With transition-state theory on PBE0-D3(BJ), we obtain for the gas-phase reaction SiMe(NMe2)3 + H2O → Si(NMe2)3(OH) + CH4 (remark: not checked against measurements; the barrier from the reactants' complex may be much higher) a log10 of the pseudo-first-order rate constant in s⁻¹ at 100 Pa of co-reactant and 200 °C of -20.1, a log10 of the pseudo-first-order rate constant in s⁻¹ at 100 Pa of co-reactant and 300 °C of -16.3 and a log10 of the pseudo-first-order rate constant in s⁻¹ at 100 Pa of co-reactant and 400 °C of -13.6.

With r²SCAN, we obtain for 3C-SiC (F-43m) with Te on 3.7% of the Si sites (1.8×10²¹ cm⁻³) (periodic array of neutral dopants, at the undoped r2SCAN lattice, site symmetry -43m, no spin-orbit coupling) (remark: not checked against measurements; another form is close in energy, and other methods may prefer it) a Fermi energy measured from the bottom of the conduction band in the dopant-free host with as many added electrons and a uniform neutralizing background of 1.061 eV.

Calculations on Al_Ga + H near the interface of amorphous SiO2 on amorphous InGaZnO4 (a-InGaZnO4 side of interface 1, d = 0.3 Å) with r²SCAN (remark: one site in one model; not checked against measurements) yield an E_b(H) at E_F = E_V of a-InGaZnO4 (vs. free H atom, E_b > 0 means bound) of 4.71 eV, a binding energy of H relative to a free H atom (positive if bound), Fermi level at midgap of amorphous InGaZnO4 of 3.96 eV and a H binding energy with E_F at the conduction band edge of a-InGaZnO4 (free-atom reference, positive = bound) of 3.20 eV.

Calculations on a stack of two identically oriented MoS2 monolayers gliding from the AbA BcB to the AbA CaC arrangement (out-of-plane pressure of 1 GPa, stacking labeled bottom to top, anions in uppercase) with rev-vdW-DF2 (remark: not checked against measurements; sensitive to the choice of valence shells) yield a sliding energy barrier of 22.40 meV per unit cell, an area-normalized sliding barrier of 2.585 meV/Å² and a maximum shear stress along the interlayer sliding path of 715 MPa.

Calculations on bis(ethylcyclopentadienyl)ruthenium adsorbed on a full inhibitor layer of benzenethiol (bound by PhSH → C6H5* + S* + ½ H2; 1.9 per nm²) on clean (0001) facet of Ru (in-plane cell area 1.57 nm²) with r2SCAN+rVV10 (remark: not checked against measurements) yield an E_ads of the molecule (negative = bound) of -0.91 eV.

Calculations on an ordered monolayer of the thiol C6H6S (R-SH → RS* + ½ H2, R = phenyl) on clean Cu(100) single-crystal surface (4.51 molecules/nm², 2 per cell) with r2SCAN+rVV10 on rev-vdW-DF2 geometries (remark: not checked against measurements) yield a φ (uncoated substrate) of 4.65 eV.

With r²SCAN, we obtain for an O atom (bonded to 2 Ga and 1 Zn; 2.57 Å from the defect) at interstitial H (charge -1; as a hydroxyl; nearest metals Zn at 2.3 Å, Zn at 2.5 Å, Ga at 2.6 Å, Zn at 2.6 Å and Ga at 2.7 Å) in a-InGaZnO4 (remark: not checked against measurements; a learned potential made the glass; metals trap two of the electrons, and in HSE06 such forms are almost never as stable as charge +1; without the cell's charged background, about 0.2 eV higher per unit of positive charge; with the core hole its sign may differ) a ΔE_B(O 1s, initial state) with respect to the pristine-film O average of 0.40 eV and an O 1s BE shift (initial state only, same atom, defective minus pristine) of 0.29 eV.

Calculations on a Hf atom (bonded to 7 O at 2.04 to 2.27 Å; bonded to the added O; 3.2 Å into the amorphous HfO2 from the electrode's outer plane) at interstitial O (1.5 Å into the amorphous HfO2 from the electrode's outer plane) in a stack of sandwich of non-crystalline HfO2 between TiN(001) slabs (oxygen content raised by 5.2 atoms per nm²) with LAK ΔSCF on r2SCAN geometries (remark: atoms' shifts narrowly missed their lab check; one small model of the interface; the stack has a lower, rebuilt form; includes a wider rearrangement of the stack; atoms move off their sites; the shift's zero is unsure by a few tenths of an eV; the frozen core made Hf's shifts 21% too large in test molecules) yield a ΔBE(Hf 4f) vs. the defect-free a-HfO2 average at 3–5.5 Å from the metal of -0.26 eV.

Calculations on an F atom (bonded to 2 Zr of the surface) of reacted NF3 (split into NO (with O from the slab, with no bond to the surface) and 3 × F (on Zr)) on bare monoclinic-phase ZrO2 (-111) substrate (coverage 0.75 × 10¹⁴ cm⁻²) with r2SCAN+rVV10 (remark: other products may be lower) yield a shortest F(adsorbate)–Zr(surface) bond length of 2.17 Å, a length of the longest bond from fluorine to surface zirconium of 2.18 Å and a height above the topmost non-hydrogen atom of the adsorbate-free surface of 0.0 Å.

With HISS + transition-state theory with a kT/h prefactor, we obtain for a regular O atom near the interface of amorphous HfO2 on amorphous InGa3Zn2O8 (2.0 Å into the amorphous HfO2 from interface 1, total charge +1, reaction: O-H → H on another O, sought towards the channel's middle) (remark: one path at one site in one model; the products have a lower arrangement; not checked against measurements) a log10(k_rev/s⁻¹) with zero-point energy correction at 125 °C of 2.7 and a log10(k_rev/s⁻¹) with zero-point energy correction at 400 °C of 7.1.

Calculations on an ordered monolayer of the carboxylic acid C9H18O2 (R-COOH → RCOO* + ½ H2, R = octyl) on clean Au(111) single-crystal surface with r2SCAN+rVV10 on rev-vdW-DF2 geometries (remark: not checked against measurements; without the herringbone reconstruction; a small difference, which magnifies errors) yield a grafting energy per additional molecule between grafting densities of 3.92 and 4.58 nm⁻² (negative = favourable) of -0.6 eV and a grafting energy per additional molecule between grafting densities of 4.58 and 5.49 nm⁻² (negative = favourable) of -1.0 eV.

Calculations on a ferroelectric o-phase (Pca21) Hf0.5Zr0.5O2 (001) layer between two grounded Mo (110) contacts (8 cation planes thick, ordered alloy, bcc Mo strained to fit the film, abrupt single-domain model, polarization counted from cubic fluorite, with 1/6 O removed for each outermost cation at its top interface, polarized away from the top interface) with r2SCAN+rVV10 (remark: not checked against measurements) yield a ΔΦ_Bn (top interface, vs. stoichiometric interface) of 0.06 eV.

Calculations on bis(acetylacetonato)dioxomolybdenum adsorbed on a full inhibitor layer of (dimethylamino)trimethylsilane (bound by SiMe3(NMe2) → SiC5H14N* + ½ H2; 2.0 per nm²) on clean (110) facet of Mo (in-plane cell area 1.54 nm²) with transition-state theory on r2SCAN+rVV10 (remark: not checked against measurements; the inhibitors move aside, over an unknown barrier; with estimated vibrations) yield an E_a(molecular desorption, 250 °C) in the Arrhenius rate law of 3.80 eV, a log10 of the frequency factor for molecular desorption in s⁻¹ at 250 °C of 22.2, a decadic logarithm of the molecular desorption rate constant in s⁻¹ at 150 °C of -23.1, a decadic logarithm of the molecular desorption rate constant in s⁻¹ at 250 °C of -14.4 and a decadic logarithm of the molecular desorption rate constant in s⁻¹ at 350 °C of -8.6.

Calculations on orthorhombic HfSb (Cmcm, No. 63) (r²SCAN geometry, a < b < c setting) with GGA-PBEsol yield a product of bulk resistivity and electron mean free path for current along a, with constant mean free path of 27.4 ×10⁻¹⁶ Ω m², a ρ₀λ product along b (constant mean free path approximation) of 29.8 ×10⁻¹⁶ Ω m², a c-axis ρ₀λ figure of merit in the constant-mean-free-path approximation of 25.9 ×10⁻¹⁶ Ω m² and a resistivity × mean free path (constant MFP, based on direction-averaged conductivity) of 27.6 ×10⁻¹⁶ Ω m².

Calculations on the initial uptake of methoxo(methyl)bis(methylcyclopentadienyl)hafnium after the inhibitor 3-hexyne (100 Pa; a full layer wherever it stays) on pristine W(110) compared with an amorphous Si3N4 surface carrying 4.3 NH2 and 4.3 NH groups per nm² (under 10 Pa of precursor) with transition-state theory on r2SCAN+rVV10 (no better than guessing on published processes) (remark: this method missed its lab check on sticking probabilities; first steps on ideal surfaces, not a film's selectivity; one patch of a glass that a learned potential made; the slab has a lower form; this approach missed its lab check on selectivity; uptake on W(110) is rough) yield a lg of the substrate-to-substrate uptake rate ratio, W(110) divided by Si3N4, T = 150 °C of -12.6, a lg of the substrate-to-substrate uptake rate ratio, W(110) divided by Si3N4, T = 250 °C of -10.0 and a lg of the substrate-to-substrate uptake rate ratio, W(110) divided by Si3N4, T = 350 °C of -8.3.

Calculations on the aqueous conversion of [Al(C6H4NO2)(H2O)4]²⁺ (octahedral, singlet, ligand bound by 1 carboxyl O and 1 ring N) to [Al(C6H5NO2)(OH)(H2O)4]²⁺ (octahedral, singlet, ligand bound by 1 carboxyl O, protonated at ring N) (balanced by liquid water; ligand, in any protonation state: picolinate) with ωB97M-V/SMD//B3LYP-D4 with no outer waters (remark: not checked against measurements) yield a ΔG⦵ at 25 °C of 21.9 kJ/mol.